{"compound": "CoNiZnO4", "space_group": "Imma", "system": "at 10 GPa", "method": "r2SCAN", "computed energy gap [eV]": 0.00}
{"compound": "Bi2InTe4", "space_group": "R3m", "system": "R3m order with 10% unlike pairs", "method": "rev-vdW-DF2", "E_f [eV per atom]": -0.22}
{"compound": "Cu3CoIr4Sr8", "space_group": "R3m", "method": "SevenNet-0 (machine-learned potential)", "remark": "without LO-TO splitting", "highest optical phonon frequency at Γ [cm-1]": 203}
{"compound": "Rh8V", "space_group": "I4/mmm", "system": "at 6 GPa", "method": "TASK", "density of states N(E) averaged over approximately EF ± 0.2 eV [states/eV per atom]": 0.953}
{"compound": "TeAsI", "space_group": "P21/m", "system": "+2.4% biaxial strain in the (100) plane, other dimensions held", "method": "GW (G0W0 from r²SCAN)", "computed energy gap [eV]": 1.48}
{"compound": "VTiO4", "space_group": "I41md", "system": "-1% uniaxial strain along [100]", "method": "r2SCAN", "remark": "doubtful: the cells may differ in a second way, such as a distortion that only some of them made, so their differences needn't come from the stated change", "shortest bond length from V to its first coordination sphere [Å]": 1.890}
{"compound": "Sn2Zn3RhLa3", "space_group": "P-62m", "method": "mBEEF", "remark": "doubtful: it includes the strain energy of another functional's geometry", "E_f [eV per atom]": -0.69}
{"compound": "SnPt2Mn", "space_group": "Fm-3m", "method": "AM05", "remark": "doubtful: it includes the strain energy of another functional's geometry", "E_f [eV per atom]": -0.28}
{"compound": "Cd2Mg4Se3Te3", "space_group": "P3m1", "method": "PBEsol", "elastic constant C13 [GPa]": 29.35, "elastic constant C33 [GPa]": 68.63, "elastic constant C44 [GPa]": 11.39, "Voigt-Reuss-Hill Poisson ratio ν_VRH": 0.356, "longitudinal sound speed in the polycrystalline material [km s⁻¹]": 3.740, "vt (polycrystal) [km s⁻¹]": 1.768}
{"compound": "CoNiAl2", "space_group": "P4/mmm", "method": "PBEsol", "density of states N(E) averaged over approximately EF ± 0.2 eV [states/eV per atom]": 0.557, "average vF [10⁵ m/s]": 3.851}
{"compound": "PdPt4", "space_group": "C2/m", "system": "at 4 GPa", "method": "OFR2", "density of states N(E) averaged over approximately EF ± 0.2 eV [states/eV per atom]": 1.800}
{"compound": "KInMo2O8", "space_group": "P-3m1", "system": "on the lattice of RbInMo2O8", "method": "HSE06", "computed minimum direct band gap [eV]": 5.783}
{"compound": "Ga2AlIn5PAs7", "space_group": "Pm", "system": "-4.5% biaxial strain in the (100) plane, other dimensions held", "method": "PBEsol", "remark": "doubtful: the gap is so narrow that the bands may be inverted", "electron effective mass m* [m0]": 0.04}
{"compound": "Au5Ti3", "space_group": "P4/mmm", "system": "+1.5% shear strain between [001] and [100]", "method": "PBEsol", "shear stress [GPa]": 1.104}
{"compound": "Zn2Rh4TiGe", "space_group": "P4/mmm", "method": "r²SCAN+SOC", "density of states N(E) averaged over approximately EF ± 0.2 eV [states/eV per atom]": 0.285}
{"compound": "ZnMg4SSe4", "space_group": "P1", "system": "-1% uniaxial strain along [001]", "method": "r2SCAN", "hole effective mass (harmonic mean over directions) [m0]": 0.654, "ΔE vs. the undeformed cell [meV per atom]": 0.444, "longitudinal stress in uniaxial tension (+) or compression (−) [GPa]": -0.550}
{"compound": "Sn2ZnNiU2", "space_group": "P-6m2", "method": "vdW-DF-cx", "computed energy gap [eV]": 0.00}
{"compound": "MoTi2Si2", "space_group": "P4/mbm", "system": "on the lattice of V2MoSi2", "method": "r2SCAN", "density of states N(E) averaged over approximately EF ± 0.2 eV [states/eV per atom]": 0.394}
{"compound": "Hf3Ni3Ge2Si", "space_group": "P-62m", "system": "+1.2% biaxial strain in the (10-10) plane", "method": "PBEsol", "computed energy gap [eV]": 0.00}
{"compound": "Cu3Pt2Co", "space_group": "Pmmm", "system": "+1% biaxial strain in the (001) plane", "method": "PET-OMat-S (machine-learned potential)", "ΔE vs. the undeformed cell [meV per atom]": 2.438, "⟨σ∥⟩ (tension positive) [GPa]": 2.965}
{"compound": "CSe2", "space_group": "P42/mnm", "system": "at 2 GPa", "method": "r²SCAN+rVV10", "remark": "doubtful", "hole effective mass (harmonic mean over directions) [m0]": 0.587}
{"compound": "Zr4TiHfSi4", "space_group": "P4/m", "system": "-1% biaxial strain in the (001) plane", "method": "PBEsol", "density of states N(E) averaged over approximately EF ± 0.2 eV [states/eV per atom]": 0.880, "ΔE vs. the undeformed cell [meV per atom]": 2.921, "⟨σ∥⟩ (tension positive) [GPa]": -2.719}
{"compound": "RbTe3", "space_group": "C2/m", "system": "on the lattice of KTe3", "method": "PBEsol", "average nearest-neighbor distance [Å]": 3.019, "⟨dNN⟩ (Rb site, 9-fold coordination) [Å]": 3.780}
{"compound": "HfBa2Se4", "space_group": "P21/m", "system": "+3.38% shear strain between [100] and [010]", "method": "PBEsol", "electron effective mass m* [m0]": 0.63}
{"compound": "AlCuCoRu", "space_group": "P4mm", "method": "rMS-RPBEl", "net spin moment [μ_B/atom]": 0.47}
{"compound": "La2NaSe3", "space_group": "P-3m1", "method": "LDA", "computed energy gap [eV]": 0.00}
{"compound": "KSbSeTe", "space_group": "R3m", "method": "r2SCAN", "average volume per atom [A^3/atom]": 32.5}
{"compound": "In4NPSb2", "space_group": "R3m", "system": "+1.5% biaxial strain in the (0001) plane", "method": "r2SCAN", "average volume per atom [A^3/atom]": 28.0}
{"compound": "NiK2H4", "space_group": "I4/mmm", "method": "AM05", "E_f [eV per atom]": -0.18}
{"compound": "SrSiOSe2", "space_group": "P212121", "method": "r2SCAN", "electron effective mass m* [m0]": 0.59}
{"compound": "V2HfN", "space_group": "Cmmm", "method": "BLYP", "density of states N(E) averaged over approximately EF ± 0.2 eV [states/eV per atom]": 1.124, "average vF [10⁵ m/s]": 1.902}
{"compound": "Ge3Si3N8", "space_group": "R3", "system": "-1.5% uniaxial strain along [0001]", "method": "r2SCAN", "electron effective mass m* [m0]": 0.38}